Computed values

r2SCAN+rVV10 gives LaSI (Pbca) a dn_avg/dP of 24.06 10⁻³ per GPa, a maximum stress-optic coefficient of 19.93 per TPa, a max. AOFM for longitudinal acoustic waves of 44.91 10⁻¹⁵ s³/kg and a maximum Brillouin figure of merit n⁷p²/(ρv) of 695 10⁻⁹ m² s/kg.
r2SCAN+rVV10 gives K3BP2 (C2/c) a dn_avg/dP of 17.19 10⁻³ per GPa, a maximum stress-optic coefficient of 70.06 per TPa, a max. AOFM for longitudinal acoustic waves of 12.97 10⁻¹⁵ s³/kg and a maximum Brillouin figure of merit n⁷p²/(ρv) of 1445 10⁻⁹ m² s/kg.
r²SCAN gives Lu4Nb3O12(AsO4) (C2) a dn_avg/dP of 2.93 10⁻³ per GPa, a maximum stress-optic coefficient of 20.67 per TPa, a max. AOFM for longitudinal acoustic waves of 1.84 10⁻¹⁵ s³/kg and a maximum Brillouin figure of merit n⁷p²/(ρv) of 84.9 10⁻⁹ m² s/kg.
r2SCAN+rVV10 predicts that Li2CN2 (lithium cyanamide) (I4/mmm) has a dn_avg/dP of 5.91 10⁻³ per GPa, a maximum stress-optic coefficient of 59 per TPa, a max. AOFM for longitudinal acoustic waves of 1.57 10⁻¹⁵ s³/kg and a maximum Brillouin figure of merit n⁷p²/(ρv) of 389.2 10⁻⁹ m² s/kg.